DFT (PBE) predicts that CdZnGe2O6 (R3) (remark: doubtful) has a harmonic average of the effective mass of holes over crystal directions of 2.542 m_0.

DFT (PBEsol) gives CaLiSb (#129) a lattice constant a of 4.480 angstrom, a unit cell dimension c of 7.287 angstrom, a calculated density of 3.833 g/cm³, an average distance from each atom to its closest neighbor of 2.938 angstrom, a d$_{min}$(Li–first shell) of 2.825 angstrom and a longest Li bond length in the first coordination shell of 3.283 angstrom.

DFT (PBE) gives Zn$_2$GaNi (#123) an average volume per atom of 14 Å^3/atom.

DFT (PBEsol) gives Ga2AlAs3 (P3m1) a bulk modulus K of 71 GPa.

revTPSS predicts that H$_2$Mg$_2$SiO$_5$ (#44) has a harmonic average of the effective mass of holes over crystal directions of 6.619 m_0.

PET-MAD-S 1.6 (machine-learned potential) predicts that Pb$_4$CI$_4$ (#139) has a bulk modulus K of 34 GPa.

DFT (PBE) predicts that Hf2Ta5C7 (I4/mmm) (+2% uniaxial strain along [110]) has a lattice constant a of 3.227 angstrom, a unit cell dimension c of 31.50 angstrom, a calculated density of 13.62 g/cm³, an average distance from each atom to its closest neighbor of 2.237 angstrom, a d$_{min}$(Hf–first shell) of 2.256 angstrom and a longest Hf bond length in the first coordination shell of 2.308 angstrom.

DFT (PBEsol) gives ZnMgO$_2$ (#65) (initial space group Cmmm, variant 1) a calculated E$_g$ of 2.0 eV. Experimentally, Mg0.5Zn0.5O (alloy) has a band gap of 4.5 eV (film).

SevenNet-l3i5 (machine-learned potential) gives a nanosheet of MoWTe$_4$ (biaxial in-plane strain ε = -0.8%) a strain energy of 1.485 meV/atom and an avg. in-plane σ$_{2D}$ (tension > 0) of -0.817 N/m.

DFT-LDA gives Ti$_2$ZrPb$_3$O$_9$ (#65) a calculated E$_g$ of 2.0 eV.

DFT (PBEsol) predicts that Ti2Pt2GeSi (R3m) (+2% biaxial strain in the (11-20) plane) has an ε$_{zz}$ (z normal to the (11$\bar{2}$0) plane) of -1.754 %.

revPBE gives ZnGeN2 (P3m1) (remark: doubtful: it includes the strain energy of another functional's geometry) a relative energy E$_{rel}$ (reference: P21/c structure) of 129.1 meV/atom.